{"compound": "AuRb3I2", "space_group": "I4/mmm, no. 139", "system": "neutral interstitial hydrogen atom, periodic cell with 30 atoms", "method": "DFT-r2SCAN", "computed largest spacing between adjacent energy levels near the Fermi level [eV]": 1.396, "computed occupied-unoccupied gap [eV]": 1.396}
{"compound": "(11-20)-oriented In2Au4MgCa surface", "space_group": "R-3m, no. 166", "system": "9.5 Å thick film", "method": "DFT-HSE06", "computed band gap [eV]": 0.00}
{"compound": "ordered Sn0.0625Si0.9375", "space_group": "Cm, no. 8", "system": "neutral silicon vacancy (site 11 of 15), periodic cell with 48 atoms", "method": "SCAN", "remark": "doubtful: the moment doesn't fit the electron count, so bands are partly filled on this k-mesh", "cell spin magnetic moment [μB]": 0.625, "maximum site-projected spin moment [μB]": 0.113}
{"compound": "Al2NiIr2MnTi2", "space_group": "P-4m2, no. 115", "system": "platinum-on-iridium substitution (site 1 of 2), substitution level 1/8", "method": "DFT-PBEsol", "electronic density of states near the Fermi level (within about 0.4 eV) [states/eV per atom]": 0.445}
{"compound": "AgSeO3", "system": "sheet", "method": "HISS", "workfunction [eV]": 6.36}
{"compound": "Al2Ni2Ru3Ti3", "space_group": "Amm2, no. 38", "method": "vdW-DF2", "remark": "doubtful: it includes the strain energy of another functional's geometry", "heat of formation [eV/atom]": -0.62}
{"compound": "TiCoInS3", "space_group": "P21/m, no. 11", "system": "neutral sulfur self-interstitial, pure-element reservoirs, 36-atom supercell", "method": "DFT-r2SCAN", "formation enthalpy [eV]": 0.25}
{"compound": "Pt5B2", "space_group": "P-1, no. 2", "system": "neutral platinum self-interstitial, periodic cell with 28 atoms", "method": "HISS", "electronic density of states near the Fermi level (within about 0.4 eV) [states/eV per atom]": 0.306}
{"compound": "ZrCu2Na2S4", "space_group": "C2/m, no. 12", "method": "SevenNet-0+D3(BJ) (machine-learned potential)", "V/N [Å3/atom]": 17.5}
{"compound": "SnAg2MgTe3Se", "space_group": "Cm, no. 8", "method": "DFT-r2SCAN", "V/N [Å3/atom]": 31.9}
{"compound": "Cu4Ni2Y", "space_group": "I4/mmm, no. 139", "method": "MACE-MPA-0 (machine-learned potential)", "softest optical mode frequency at q = 0 (negative if unstable) [1/cm]": 95.05}
{"compound": "(001)-oriented GaZn2Ag8 surface", "space_group": "C2/m, no. 12", "system": "12.2 Å thick film", "method": "SOGGA", "remark": "doubtful: it includes the strain energy of another functional's geometry", "surface energy σ [J m-2]": 1.33}
{"compound": "CaMgLa2", "space_group": "P4mm", "system": "neutral Ca-on-Mg antisite, 32-atom cell", "method": "DFT-PBEsol", "electronic density of states near the Fermi level (within about 0.4 eV) [states/eV per atom]": 1.196}
{"compound": "GeSiO4", "space_group": "P-421m", "system": "neutral O vacancy (next to 1 Ge and 2 Si), 24-atom cell, from the pure elements", "method": "DFT (LDA)", "remark": "doubtful: it includes the strain energy of another functional's geometry", "formation enthalpy [eV]": 5.69}
{"compound": "KICl2", "space_group": "R-3m, no. 166", "system": "tellurium-on-iodine substitution, substitution level 1/7", "method": "rVV10", "cell spin magnetic moment [μB]": 1, "maximum site-projected spin moment [μB]": 0.413}
{"compound": "Cu2Pd5Hf", "space_group": "C2/m, no. 12", "system": "neutral copper vacancy, pure-element reservoirs, 32-atom supercell", "method": "r2SCAN+SOC", "remark": "doubtful: it includes the strain energy of another functional's geometry", "formation enthalpy [eV]": 1.02}
{"compound": "Cs3SO4F", "space_group": "P-43m", "method": "DFT-HSE06", "V/N [Å3/atom]": 23.6}
{"compound": "Ru5Ni", "space_group": "R32", "system": "Co substituting for Ni, 1 in 4", "method": "DFT-HSE06", "electronic density of states near the Fermi level (within about 0.4 eV) [states/eV per atom]": 0.711}
{"compound": "cubic Ti2C", "system": "lanthanum-on-titanium substitution, substitution level 1/32", "method": "DFT-PBEsol", "electronic density of states near the Fermi level (within about 0.4 eV) [states/eV per atom]": 0.556}
{"compound": "HfNa2I6", "space_group": "R-3, no. 148", "method": "DFT-r2SCAN", "computed band gap [eV]": 2.62}
{"compound": "ZrSc2Mg2", "system": "(001) film, about 11 Å thick, orientation given in the ordered crystal's axes, with silver in place of the outermost magnesium", "method": "DFT-PBEsol", "mean nearest-neighbour distance [angstrom]": 2.969, "separation of the outermost nuclei along the surface normal [angstrom]": 8.033, "shortest interatomic distance between a substituted site and the remainder of the film [angstrom]": 2.923}
{"compound": "NiTi2", "space_group": "Fd-3m, no. 227", "system": "molybdenum-on-titanium substitution (6-fold site), substitution level 1/16", "method": "DFT-r2SCAN", "energy of substitution [eV]": 0.73}
{"compound": "Al8C2S3O5", "space_group": "P1, no. 1", "method": "DFT-r2SCAN", "V/N [Å3/atom]": 14.5}
{"compound": "Cs2SbOF5", "space_group": "I4mm, no. 107", "system": "neutral fluorine vacancy (3-fold site), pure-element reservoirs, 36-atom supercell", "method": "DFT-r2SCAN", "formation enthalpy [eV]": 4.52}